DFT results

orthorhombic ThH₂Se [No. 59] was studied in DFT (r2SCAN), where its ⟨q_Bader⟩(Th) equals 2.28 e, its ⟨q_Bader⟩(H) equals -0.59 e and its ⟨q_Bader⟩(Se) equals -1.10 e.
orthorhombic Ga₄NiY [No. 63] was studied in DFT (r2SCAN), where its average Bader volume per Y atom equals 15.5 Å³, its average Bader volume per Ni atom equals 14.7 Å³ and its average Bader volume per Ga atom equals 17.7 Å³.
monoclinic PaLi₂RbBr₈ [No. 12] was studied in r2SCAN+rVV10, where its b-axis hole effective mass equals 2.1 mₑ and its m*h,a equals 2.1 mₑ.
Within DFT (r2SCAN), orthorhombic Zn₅Ge [No. 65] is found to have an average Bader volume per Zn atom of 14.4 Å³ and an average Bader volume per Ge atom of 19.1 Å³.
triclinic C₁₂H₁₂CuN₂O₈ [No. 2] was studied in hybrid DFT (HSE06), where its maximum absolute local magnetic moment on Cu (atomic-sphere integration) equals 0.76 Bohr magnetons.
Within DFT (r2SCAN), cubic GaCoIr₂ [No. 225] is found to have a real dielectric function ε1(633 nm) of 11 and an ε2 at 633 nm of 26.
Within r2SCAN+rVV10, monoclinic Tl₆Cs₁₁Cl₂₉ [No. 12] is found to have a number of 5p electrons per cesium atom in filled states of 6.0, an occupied Cs 5p band center relative to the valence band maximum of -5.86 eV, a number of 6s electrons per thallium atom in filled states of 1.0, an occupied Tl 6s band center relative to the valence band maximum of -5.69 eV, a number of 6p electrons per thallium atom in filled states of 1.4 and a number of 3p electrons per chlorine atom in filled states of 5.5.
monoclinic PbNa₄Ge₂Te₆ [No. 5] was studied in r2SCAN+rVV10, where its electron effective mass along a direction 6° from the reciprocal axis c* equals 0.84 mₑ and its effective mass of electrons in the plane perpendicular to that direction equals 0.42 mₑ.
Within DFT (r2SCAN), hexagonal SnIrYb [No. 189] is found to have a real dielectric function ε1(633 nm) of -0.96 and an ε2 at 633 nm of 18.
monoclinic PdRh₃B₂ [No. 6] was studied in DFT (r2SCAN), where its ε″ (interband, 0.5 eV) equals 100, its ε″ (interband, 0.75 eV) equals 46, its ε″ (interband, 1 eV) equals 32, its ε″ (interband, 1.25 eV) equals 27, its ε″ (interband, 1.5 eV) equals 24 and its ε″ (interband, 2 eV) equals 17.
rhombohedral CuNiSrSi [No. 160] was studied in DFT (r2SCAN), where its elastic tensor component C11 equals 191 GPa, its elastic tensor component C12 equals 64.0 GPa, its elastic tensor component C13 equals 25.9 GPa, its elastic tensor component C33 equals 125 GPa, its elastic tensor component C44 equals 16.1 GPa and its elastic tensor component C14 equals 0.0 GPa.
DyCoGa5 [P4/mmm] was studied in DFT (r2SCAN), where its wavelength at the reflectance minimum equals 620 nm and its reflectance at the dip equals 51 %.